DFT results

When Cs2MnZr3O8 (cesium manganese zirconium oxide) (R3m, #160) is calculated with r2SCAN+U shifted to the HSE06 gap, the direct absorption edge (α = 1 μm⁻¹) is 4.24 eV, the calculated optical absorption onset relative to E_g is 0.26 eV, the direct absorption edge (α = 10 μm⁻¹) is 5.50 eV, the optical absorption coefficient for vertical transitions at a wavelength of 589 nm is 0.00 per μm and the η_max of an ideal 0.5 μm thick solar cell (direct transitions only) is 0.0 %.

When KPbAsCl6 (P312, #149) is calculated with r2SCAN+rVV10 shifted to the HSE06 gap, the direct absorption edge (α = 1 μm⁻¹) is 4.03 eV, the calculated optical absorption onset relative to E_g is 0.14 eV, the direct absorption edge (α = 10 μm⁻¹) is 4.27 eV, the optical absorption coefficient for vertical transitions at a wavelength of 589 nm is 0.00 per μm and the η_max of an ideal 0.5 μm thick solar cell (direct transitions only) is 0.0 %.

When ordered LaI0.5Br2.5 (Pm, #6) is calculated with r2SCAN+rVV10 shifted to the HSE06 gap, the direct absorption edge (α = 1 μm⁻¹) is 4.33 eV, the calculated optical absorption onset relative to E_g is 0.15 eV, the direct absorption edge (α = 10 μm⁻¹) is 4.46 eV, the optical absorption coefficient for vertical transitions at a wavelength of 589 nm is 0.00 per μm and the η_max of an ideal 0.5 μm thick solar cell (direct transitions only) is 0.0 %.

When RbCoCr2O8 (rubidium cobalt chromium oxide) (P-1, #2) is calculated with r2SCAN+U shifted to the HSE06 gap, the direct absorption edge (α = 1 μm⁻¹) is 3.23 eV, the calculated optical absorption onset relative to E_g is 0.19 eV, the direct absorption edge (α = 10 μm⁻¹) is 3.52 eV, the optical absorption coefficient for vertical transitions at a wavelength of 589 nm is 0.00 per μm and the η_max of an ideal 0.5 μm thick solar cell (direct transitions only) is 2.3 %.

We ran r2SCAN shifted to the HSE06 gap + spin-orbit coupling on PbAl4O7 (Pmn21) and found that its direct absorption edge (α = 1 μm⁻¹) is 5.27 eV, its calculated optical absorption onset relative to E_g is 0.49 eV, its direct absorption edge (α = 10 μm⁻¹) is 5.37 eV, its optical absorption coefficient for vertical transitions at a wavelength of 589 nm is 0.00 per μm and its η_max of an ideal 0.5 μm thick solar cell (direct transitions only) is 0.0 %.

We ran r2SCAN shifted to the HSE06 gap on K3ZnF5 (potassium zinc fluoride) (I4/mcm, #140) and found that its direct absorption edge (α = 1 μm⁻¹) is 6.69 eV, its calculated optical absorption onset relative to E_g is 0.16 eV, its direct absorption edge (α = 10 μm⁻¹) is 8.21 eV, its optical absorption coefficient for vertical transitions at a wavelength of 589 nm is 0.00 per μm and its η_max of an ideal 0.5 μm thick solar cell (direct transitions only) is 0.0 %.

When C6H16Br4N2Pb (P21/c, #14) is calculated with r2SCAN+rVV10 shifted to the HSE06 gap, the direct absorption edge (α = 1 μm⁻¹) is 3.31 eV, the calculated optical absorption onset relative to E_g is 0.00 eV, the direct absorption edge (α = 10 μm⁻¹) is 4.12 eV, the optical absorption coefficient for vertical transitions at a wavelength of 589 nm is 0.00 per μm and the η_max of an ideal 0.5 μm thick solar cell (direct transitions only) is 2.1 %.

We ran r2SCAN+rVV10 shifted to the HSE06 gap on C20H12Cl2N2Pd (P-1, #2) and found that its direct absorption edge (α = 1 μm⁻¹) is 2.86 eV, its calculated optical absorption onset relative to E_g is 0.13 eV, its direct absorption edge (α = 10 μm⁻¹) is 3.00 eV, its optical absorption coefficient for vertical transitions at a wavelength of 589 nm is 0.00 per μm and its η_max of an ideal 0.5 μm thick solar cell (direct transitions only) is 6.1 %.

We ran r2SCAN+U shifted to the HSE06 gap on NaCo2FeF8 (sodium cobalt iron fluoride) (Cmmm, #65) and found that its direct absorption edge (α = 1 μm⁻¹) is 2.99 eV, its calculated optical absorption onset relative to E_g is 0.12 eV, its direct absorption edge (α = 10 μm⁻¹) is 3.76 eV, its optical absorption coefficient for vertical transitions at a wavelength of 589 nm is 0.00 per μm and its η_max of an ideal 0.5 μm thick solar cell (direct transitions only) is 2.1 %.

We ran r2SCAN+U shifted to the HSE06 gap on CaCoFeF6 (calcium cobalt iron fluoride) (P42nm, #102) and found that its direct absorption edge (α = 1 μm⁻¹) is 5.87 eV, its calculated optical absorption onset relative to E_g is 2.20 eV, its direct absorption edge (α = 10 μm⁻¹) is 6.64 eV, its optical absorption coefficient for vertical transitions at a wavelength of 589 nm is 0.00 per μm and its η_max of an ideal 0.5 μm thick solar cell (direct transitions only) is 0.0 %.

We ran r2SCAN+U shifted to the HSE06 gap on Ni4Ta2O9 (P-3c1) and found that its direct absorption edge (α = 1 μm⁻¹) is 4.76 eV, its calculated optical absorption onset relative to E_g is 0.10 eV, its direct absorption edge (α = 10 μm⁻¹) is 4.97 eV, its optical absorption coefficient for vertical transitions at a wavelength of 589 nm is 0.00 per μm and its η_max of an ideal 0.5 μm thick solar cell (direct transitions only) is 0.0 %.

We ran r2SCAN shifted to the HSE06 gap on K2SnO3 (potassium tin oxide) (Pnma, #62) and found that its direct absorption edge (α = 1 μm⁻¹) is 4.08 eV, its calculated optical absorption onset relative to E_g is 0.15 eV, its direct absorption edge (α = 10 μm⁻¹) is 4.90 eV, its optical absorption coefficient for vertical transitions at a wavelength of 589 nm is 0.00 per μm and its η_max of an ideal 0.5 μm thick solar cell (direct transitions only) is 0.0 %.

We ran r2SCAN shifted to the HSE06 gap on CaBO2(OH) (P21, #4) and found that its direct absorption edge (α = 1 μm⁻¹) is 7.18 eV, its calculated optical absorption onset relative to E_g is 0.78 eV, its direct absorption edge (α = 10 μm⁻¹) is 8.45 eV, its optical absorption coefficient for vertical transitions at a wavelength of 589 nm is 0.00 per μm and its η_max of an ideal 0.5 μm thick solar cell (direct transitions only) is 0.0 %.

We ran r2SCAN shifted to the HSE06 gap on Cs2KNa2ReO6 (C2/m) and found that its direct absorption edge (α = 1 μm⁻¹) is 3.87 eV, its calculated optical absorption onset relative to E_g is 0.28 eV, its direct absorption edge (α = 10 μm⁻¹) is 4.25 eV, its optical absorption coefficient for vertical transitions at a wavelength of 589 nm is 0.00 per μm and its η_max of an ideal 0.5 μm thick solar cell (direct transitions only) is 0.1 %.

We ran r2SCAN+U shifted to the HSE06 gap on PbMnTeO6 (P312, #149) and found that its direct absorption edge (α = 1 μm⁻¹) is 3.09 eV, its calculated optical absorption onset relative to E_g is 0.53 eV, its direct absorption edge (α = 10 μm⁻¹) is 3.28 eV, its optical absorption coefficient for vertical transitions at a wavelength of 589 nm is 0.00 per μm and its η_max of an ideal 0.5 μm thick solar cell (direct transitions only) is 3.1 %.

We ran r2SCAN shifted to the HSE06 gap on Ba2Ti3Nb4O18 (P21/c) and found that its direct absorption edge (α = 1 μm⁻¹) is 4.59 eV, its calculated optical absorption onset relative to E_g is 0.24 eV, its direct absorption edge (α = 10 μm⁻¹) is 4.92 eV, its optical absorption coefficient for vertical transitions at a wavelength of 589 nm is 0.00 per μm and its η_max of an ideal 0.5 μm thick solar cell (direct transitions only) is 0.0 %.

We ran r2SCAN+rVV10 shifted to the HSE06 gap on ordered Ba0.5Ca0.5Br2 (P2/c, #13) and found that its direct absorption edge (α = 1 μm⁻¹) is 5.84 eV, its calculated optical absorption onset relative to E_g is 0.10 eV, its direct absorption edge (α = 10 μm⁻¹) is 6.25 eV, its optical absorption coefficient for vertical transitions at a wavelength of 589 nm is 0.00 per μm and its η_max of an ideal 0.5 μm thick solar cell (direct transitions only) is 0.0 %.

We ran r2SCAN shifted to the HSE06 gap on FrIn(SO4)2 (C2/m) and found that its direct absorption edge (α = 1 μm⁻¹) is 6.63 eV, its calculated optical absorption onset relative to E_g is 0.68 eV, its direct absorption edge (α = 10 μm⁻¹) is 6.98 eV, its optical absorption coefficient for vertical transitions at a wavelength of 589 nm is 0.00 per μm and its η_max of an ideal 0.5 μm thick solar cell (direct transitions only) is 0.0 %.

We ran r2SCAN+rVV10 shifted to the HSE06 gap on C6H3N3O2S (P21/c, #14) and found that its direct absorption edge (α = 1 μm⁻¹) is 3.04 eV, its calculated optical absorption onset relative to E_g is 0.01 eV, its direct absorption edge (α = 10 μm⁻¹) is 3.06 eV, its optical absorption coefficient for vertical transitions at a wavelength of 589 nm is 0.00 per μm and its η_max of an ideal 0.5 μm thick solar cell (direct transitions only) is 4.1 %.

We ran r2SCAN+U shifted to the HSE06 gap on K2Co3F8 (potassium cobalt fluoride) (C2/m, #12) and found that its direct absorption edge (α = 1 μm⁻¹) is 5.14 eV, its calculated optical absorption onset relative to E_g is 0.21 eV, its direct absorption edge (α = 10 μm⁻¹) is 7.69 eV, its optical absorption coefficient for vertical transitions at a wavelength of 589 nm is 0.00 per μm and its η_max of an ideal 0.5 μm thick solar cell (direct transitions only) is 0.0 %.

When BaNbSbO6 (P-31c, #163) is calculated with r2SCAN shifted to the HSE06 gap, the direct absorption edge (α = 1 μm⁻¹) is 4.79 eV, the calculated optical absorption onset relative to E_g is 0.58 eV, the direct absorption edge (α = 10 μm⁻¹) is 5.28 eV, the optical absorption coefficient for vertical transitions at a wavelength of 589 nm is 0.00 per μm and the η_max of an ideal 0.5 μm thick solar cell (direct transitions only) is 0.0 %.

When ZrSnO3 (zirconium tin oxide) (R-3, #148) is calculated with r2SCAN+rVV10 shifted to the HSE06 gap, the direct absorption edge (α = 1 μm⁻¹) is 3.80 eV, the calculated optical absorption onset relative to E_g is 0.86 eV, the direct absorption edge (α = 10 μm⁻¹) is 3.96 eV, the optical absorption coefficient for vertical transitions at a wavelength of 589 nm is 0.00 per μm and the η_max of an ideal 0.5 μm thick solar cell (direct transitions only) is 0.2 %.

When C16H17NO4SZn (P21, #4) is calculated with r2SCAN+rVV10 shifted to the HSE06 gap, the direct absorption edge (α = 1 μm⁻¹) is 3.22 eV, the calculated optical absorption onset relative to E_g is 0.02 eV, the direct absorption edge (α = 10 μm⁻¹) is 3.23 eV, the optical absorption coefficient for vertical transitions at a wavelength of 589 nm is 0.00 per μm and the η_max of an ideal 0.5 μm thick solar cell (direct transitions only) is 1.4 %.

When Ca2AsN3 (Cmce, #64) is calculated with r2SCAN shifted to the HSE06 gap, the direct absorption edge (α = 1 μm⁻¹) is 4.22 eV, the calculated optical absorption onset relative to E_g is 0.21 eV, the direct absorption edge (α = 10 μm⁻¹) is 4.83 eV, the optical absorption coefficient for vertical transitions at a wavelength of 589 nm is 0.00 per μm and the η_max of an ideal 0.5 μm thick solar cell (direct transitions only) is 0.0 %.

When RbCaGeBr5 (C2/c) is calculated with r2SCAN+rVV10 shifted to the HSE06 gap, the direct absorption edge (α = 1 μm⁻¹) is 4.11 eV, the calculated optical absorption onset relative to E_g is 0.07 eV, the direct absorption edge (α = 10 μm⁻¹) is 4.26 eV, the optical absorption coefficient for vertical transitions at a wavelength of 589 nm is 0.00 per μm and the η_max of an ideal 0.5 μm thick solar cell (direct transitions only) is 0.0 %.

We ran r2SCAN shifted to the HSE06 gap + spin-orbit coupling on PbBeSiO4 (Cm) and found that its direct absorption edge (α = 1 μm⁻¹) is 4.95 eV, its calculated optical absorption onset relative to E_g is 0.07 eV, its direct absorption edge (α = 10 μm⁻¹) is 5.06 eV, its optical absorption coefficient for vertical transitions at a wavelength of 589 nm is 0.00 per μm and its η_max of an ideal 0.5 μm thick solar cell (direct transitions only) is 0.0 %.

We ran r2SCAN+U shifted to the HSE06 gap on TlFe(PO4)2 (C2/m, #12) and found that its direct absorption edge (α = 1 μm⁻¹) is 3.66 eV, its calculated optical absorption onset relative to E_g is 0.35 eV, its direct absorption edge (α = 10 μm⁻¹) is 4.02 eV, its optical absorption coefficient for vertical transitions at a wavelength of 589 nm is 0.00 per μm and its η_max of an ideal 0.5 μm thick solar cell (direct transitions only) is 0.7 %.

When LiSrAlF6 (lithium strontium aluminum fluoride) (P21/c, #14) is calculated with r2SCAN shifted to the HSE06 gap, the direct absorption edge (α = 1 μm⁻¹) is 9.92 eV, the calculated optical absorption onset relative to E_g is 0.18 eV, the direct absorption edge (α = 10 μm⁻¹) is 10.59 eV, the optical absorption coefficient for vertical transitions at a wavelength of 589 nm is 0.00 per μm and the η_max of an ideal 0.5 μm thick solar cell (direct transitions only) is 0.0 %.

When RbAlSiO4 (Pna21) is calculated with r2SCAN shifted to the HSE06 gap, the direct absorption edge (α = 1 μm⁻¹) is 7.65 eV, the calculated optical absorption onset relative to E_g is 1.40 eV, the direct absorption edge (α = 10 μm⁻¹) is 8.14 eV, the optical absorption coefficient for vertical transitions at a wavelength of 589 nm is 0.00 per μm and the η_max of an ideal 0.5 μm thick solar cell (direct transitions only) is 0.0 %.

When MnSb2O6Se (C2/c) is calculated with r2SCAN+U shifted to the HSE06 gap, the direct absorption edge (α = 1 μm⁻¹) is 3.82 eV, the calculated optical absorption onset relative to E_g is 0.61 eV, the direct absorption edge (α = 10 μm⁻¹) is 4.16 eV, the optical absorption coefficient for vertical transitions at a wavelength of 589 nm is 0.00 per μm and the η_max of an ideal 0.5 μm thick solar cell (direct transitions only) is 0.8 %.

When Y2CoPtO6 (yttrium cobalt platinum oxide) (P21/c, #14) is calculated with r2SCAN+U shifted to the HSE06 gap, the direct absorption edge (α = 1 μm⁻¹) is 3.84 eV, the calculated optical absorption onset relative to E_g is 0.40 eV, the direct absorption edge (α = 10 μm⁻¹) is 4.10 eV, the optical absorption coefficient for vertical transitions at a wavelength of 589 nm is 0.00 per μm and the η_max of an ideal 0.5 μm thick solar cell (direct transitions only) is 0.3 %.

When C9H7CrO3 (P-1, #2) is calculated with r2SCAN+rVV10 shifted to the HSE06 gap, the direct absorption edge (α = 1 μm⁻¹) is 3.05 eV, the calculated optical absorption onset relative to E_g is 0.04 eV, the direct absorption edge (α = 10 μm⁻¹) is 3.06 eV, the optical absorption coefficient for vertical transitions at a wavelength of 589 nm is 0.00 per μm and the η_max of an ideal 0.5 μm thick solar cell (direct transitions only) is 2.9 %.